Computed values

When the N interstitial (Nᵢ) in ordered Hf₀.₅Zr₀.₅O₂ (space group Pc, no. 7) (total magnetization (μB): 0 for q = +1, 1 for q = 0) is calculated with DD-r²SCAN (remark: a lower electronic state was found; from an extrapolated curve; such values missed their lab check), the relaxation energy (charge 0, from the geometry of charge +1) is 4.27 eV. When the Si–vacancy complex (Si_C–V_C) in 4H-silicon carbide (both on k sites of C, spin moment 1 μB in charge state -1 and 0 μB in charge state -2) is calculated with r²SCAN (remark: the same atoms are lower as another defect; it has rearranged away from the named sites; such values missed their lab check), the relaxation energy (charge -1, from the geometry of charge -2) is 0.46 eV and the relaxation energy (charge -2, from the geometry of charge -1) is 0.72 eV. We ran DD-r²SCAN on the B–Si complex (B_Si–Si_N) in β-silicon nitride (space group P6₃/m, no. 176) (N site with 3 Si ligands, mean bond length 1.73 Å, net spin moment 1 μB when the charge is +1 and 0 μB when it is 0) (remark: the same atoms are lower as another defect; such values missed their lab check) and found that its relaxation energy (charge +1, from the geometry of charge 0) is 1.02 eV, its Huang Rhys factor (charge +1, from the geometry of charge 0) is 13, its effective phonon energy (charge +1, along the +1/0 configuration coordinate) is 71 meV, its relaxation energy (charge 0, from the geometry of charge +1) is 1.17 eV, its Huang Rhys factor (charge 0, from the geometry of charge +1) is 13 and its effective phonon energy (charge 0, along the +1/0 configuration coordinate) is 88 meV. When Ir replacing Zr (Ir_Zr) in monoclinic zirconium dioxide (space group P2₁/c, no. 14) (total magnetization (μB): 2 for q = +1, 1 for q = 0) is calculated with HISS (remark: the spin is unsure; such values missed their lab check), the relaxation energy (charge +1, from the geometry of charge 0) is 0.92 eV, the Huang Rhys factor (charge +1, from the geometry of charge 0) is 17, the effective phonon energy (charge +1, along the +1/0 configuration coordinate) is 48 meV, the relaxation energy (charge 0, from the geometry of charge +1) is 0.95 eV, the Huang Rhys factor (charge 0, from the geometry of charge +1) is 18 and the effective phonon energy (charge 0, along the +1/0 configuration coordinate) is 47 meV. We ran HSE06 on the W–H complex (W_Hf–Hᵢ) in monoclinic hafnia (space group P2₁/c, no. 14) (total magnetization (μB): 0 for q = +3, 1 for q = +2) (remark: the pair isn't bound at some charges; such values missed their lab check) and found that its relaxation energy (charge +3, from the geometry of charge +2) is 0.90 eV, its Huang Rhys factor (charge +3, from the geometry of charge +2) is 17, its effective phonon energy (charge +3, along the +3/+2 configuration coordinate) is 47 meV, its relaxation energy (charge +2, from the geometry of charge +3) is 0.94 eV, its Huang Rhys factor (charge +2, from the geometry of charge +3) is 17 and its effective phonon energy (charge +2, along the +3/+2 configuration coordinate) is 46 meV. When the Zn–H complex (Zn_Ga–Hᵢ) in β-gallium(III) oxide (Ga site with 4 O ligands, mean bond length 1.84 Å, net spin moment 1 μB when the charge is +1 and 0 μB when it is 0) is calculated with HISS (remark: such values missed their lab check), the relaxation energy (charge +1, from the geometry of charge 0) is 1.27 eV, the Huang Rhys factor (charge +1, from the geometry of charge 0) is 34, the effective phonon energy (charge +1, along the +1/0 configuration coordinate) is 32 meV, the relaxation energy (charge 0, from the geometry of charge +1) is 1.50 eV, the Huang Rhys factor (charge 0, from the geometry of charge +1) is 35 and the effective phonon energy (charge 0, along the +1/0 configuration coordinate) is 38 meV. We ran HSE06 on the P–P complex (P_Si–P_Si) in α-quartz silicon dioxide (space group P3₂21, no. 154) (net spin moment: 1 μB for charge -1, 0 μB for charge -2, metastable defect configuration for charge -2) (remark: one charge is never the lowest (negative U); it has rearranged away from the named sites; such values missed their lab check) and found that its relaxation energy (charge -1, from the geometry of charge -2) is 2.26 eV and its relaxation energy (charge -2, from the geometry of charge -1) is 2.46 eV. We ran r²SCAN on Sn replacing Al (Sn_Al) in α-aluminum oxide (space group R3̄c, no. 167) (total magnetization (μB): 1 for q = 0, 0 for q = -1) (remark: one charge is never the lowest (negative U); such values missed their lab check) and found that its relaxation energy (charge 0, from the geometry of charge -1) is 1.46 eV, its Huang Rhys factor (charge 0, from the geometry of charge -1) is 29, its effective phonon energy (charge 0, along the 0/-1 configuration coordinate) is 42 meV, its relaxation energy (charge -1, from the geometry of charge 0) is 1.50 eV, its Huang Rhys factor (charge -1, from the geometry of charge 0) is 31 and its effective phonon energy (charge -1, along the 0/-1 configuration coordinate) is 41 meV.